Computed values

When tetragonal N3 Ti2 Zr1 in I4/mmm ([110] axis strained by -2.25%, remaining dimensions unchanged) is calculated with DFT-HSE06, the DOS within ~0.2 eV of EF is 0.281 states/eV per atom.
When trigonal Li2 Pt1 Y3 in P-3m1 (at the lattice parameters of Y3PtZn2) is calculated with DFT-r2SCAN, the DOS within ~0.2 eV of EF is 0.573 states/eV per atom.
When orthorhombic Al3 Bi3 In1 P1 in Pmm2 (at the lattice parameters of InGa3PBi3) is calculated with SCAN+rVV10, the DOS within ~0.2 eV of EF is 0.036 states/eV per atom.
When rhombohedral Cd2 Cu2 P1 Sb1 in R3m is calculated with DFT-PBEsol, the DOS within ~0.2 eV of EF is 0.263 states/eV per atom.
When TiPt3Al5 in Imm2 (+3% uniaxial strain along [100]) is calculated with LAK, the DOS within ~0.2 eV of EF is 0.515 states/eV per atom.
When hexagonal Ag4 Sr1 Zn1 in P-6m2 (ε_biax = +3% in the (0001) plane, all other strains zero) is calculated with optB88-vdW, the DOS within ~0.2 eV of EF is 0.432 states/eV per atom, the ΔE vs. the undeformed cell is 14.53 meV per atom and the average in-plane stress (tensile positive) is 3.296 GPa.
We ran DFT (LDA) on tetragonal As3 La2 Ni1 Rh4 in P-4m2 and found that its DOS within ~0.2 eV of EF is 0.849 states/eV per atom.
When rhombohedral Cu4 Pt3 in R3m (ε_biax = +2% in the (0001) plane, all other strains zero) is calculated with HSE12s, the DOS within ~0.2 eV of EF is 0.334 states/eV per atom.
We ran TM on LaHgGa2Al4 in P4/mmm and found that its DOS within ~0.2 eV of EF is 0.338 states/eV per atom.
We ran WC on tetragonal Ag1 Al5 Cu1 Pt1 in P4mm ([001] axis strained by +1.5%, remaining dimensions unchanged) and found that its DOS within ~0.2 eV of EF is 0.296 states/eV per atom.
We ran DFT-HSE06 on trigonal N2 Sr3 in P-3m1 and found that its DOS within ~0.2 eV of EF is 0.505 states/eV per atom.
When orthorhombic Mo1 Ni3 in Pmmm is calculated with DFT (LDA), the DOS within ~0.2 eV of EF is 1.076 states/eV per atom and the average vF is 2.789 10⁵ m/s.